Simulation summary

clean Si(001)-2×1, with its top layer of Ge, reaction GaCl(g) → GaCl* (adsorption of a growth species), 2.36 nm² cell by RPBE//r2SCAN+rVV10 (remark: not checked against measurements) -> energy change on adsorption ΔE -0.53 eV
atomic Si on the Cu(111) surface, 2.0 Si atoms/nm², most stable site by rev-vdW-DF2 (remark: this method missed its lab check on pure metals) -> adsorption energy (Si taken from solid Si, negative if exothermic) 0.63 eV
AlCl₃ on AlN(0001) with 75% of top Al sites capped by NH₂ and 25% by NH₃, molecular adsorption, coverage 1.00 nm⁻² by HSE06-D3//r2SCAN+rVV10 (remark: not checked against measurements; the slab has an unscreened polarization field) -> E_ad referenced to 0.5 Al₂Cl₆ -2.05 eV
one NH₃ molecule on free-standing graphene with a 10-atom vacancy cluster (two fused rings) edged by 8 C-H groups (one H per rim carbon) by RPBE-D3(0) on r2SCAN+rVV10 geometries (remark: r2SCAN+rVV10 missed its lab check on the few such cases measured) -> ΔE_ads in the physisorption well (negative when bound) -0.330 eV
bare GaAs(111)B-(2×2), reaction As2(g) → As2* (adsorption of a growth species), surface cell area 1.66 nm² by HSE06-D3(BJ)//r2SCAN+rVV10 (remark: not checked against measurements; a bond of the slab itself opens) -> energy change on adsorption ΔE -1.58 eV
AlCl3 adsorbed on bare Rh(111), coverage 1.01 per nm², intact by r2SCAN+rVV10 (remark: this method missed its lab check; at best metastable, as a reacted form is lower in r2SCAN+rVV10) -> E_ad referenced to 0.5 Al₂Cl₆ -1.79 eV
AlCl₃ on a GaN(101̄0) slab terminated by one NH₂ per top Ga atom and one H per top N atom, molecular adsorption, coverage 1.01 nm⁻² by RPBE-D3//r2SCAN+rVV10 (remark: not checked against measurements) -> E_ad referenced to 0.5 Al₂Cl₆ -1.95 eV
atomic N on the Al-terminated θ-CuAl2(001) surface, most favorable site, 1.4 N atoms nm⁻² by RPBE on rescaled rev-vdW-DF2 geometries (remark: the same calculation in rev-vdW-DF2 missed its lab check on pure metals) -> N adsorbate formation energy relative to NH₃(g) less 3/2 H₂(g) (negative means exothermic) -0.18 eV
2×2 adatom structure of clean Si(111), reaction As2(g) → As2* (adsorption of a growth species), surface cell area 1.54 nm² by r2SCAN+rVV10 (remark: not checked against measurements; a bond of the slab itself opens; includes a rearrangement of the surface) -> energy change on adsorption ΔE -3.29 eV
BH3 adsorbed on bare monoclinic HfO2(-111), coverage 0.76 per nm², intact by rev-vdW-DF2//r2SCAN+rVV10 (remark: not checked against measurements) -> E_ad referenced to 0.5 B₂H₆ -1.14 eV
AlCl₃ adsorption on clean Ia-3 Y₂O₃(111), molecular adsorption, coverage 0.52 nm⁻² by RPBE-D3//r2SCAN+rVV10 (remark: not checked against measurements; at best metastable, as a reacted form is lower in r2SCAN+rVV10) -> E_ad referenced to 0.5 Al₂Cl₆ -3.02 eV
AlMe2Cl adsorbed on β-Si3N4(10-10) with 4.5 NH2 and 4.5 NH per nm², molecular adsorption, coverage 0.76 nm⁻² by RPBE-D3//r2SCAN+rVV10 (remark: not checked against measurements) -> adsorption energy relative to ½ [AlMe2Cl]2 -1.23 eV
AlCl₃ adsorbed on H-terminated Ge(100)-(2×1) with one H per dimer atom, molecular adsorption, coverage 0.78 nm⁻² by rev-vdW-DF2//r2SCAN+rVV10 (remark: not checked against measurements) -> E_ad referenced to 0.5 Al₂Cl₆ -0.16 eV
AlMe2Cl adsorbed on dried amorphous SiO2, with strained, exposed Si and 1.4 free OH per nm², molecular adsorption, coverage 0.69 nm⁻² by HSE06-D3//r2SCAN+rVV10 (remark: the same calculation in r2SCAN+rVV10 missed its lab check; one small patch, and a learned potential made the glass; the surface is metastable, as it has a lower form; at best metastable, as a reacted form is lower in r2SCAN+rVV10) -> adsorption energy relative to ½ [AlMe2Cl]2 -1.12 eV
adsorption structure of AlCl₃ on bare, non-hydroxylated m-ZrO₂(001), molecular adsorption, coverage 0.93 nm⁻² by ωB97M-V//r2SCAN+rVV10 (remark: not checked against measurements; the surface is metastable, as it has a lower form; at best metastable, as a reacted form is lower in r2SCAN+rVV10) -> E_ad referenced to 0.5 Al₂Cl₆ -3.10 eV
atomic S on the Si-terminated tetragonal MoSi2(112) surface, most favorable site, 1.2 S atoms nm⁻² by rev-vdW-DF2 (remark: this method missed its lab check on pure metals) -> reaction energy for H₂S(g) → S(ads) + H₂(g) (negative if exothermic) -1.39 eV